DFT results

formula, space group, system, functional, formation energy [eV]
Cs4Ag2PBi, No. 38, "neutral Bi vacancy, 32-atom cell, from the pure elements", GGA-PBEsol, 2.68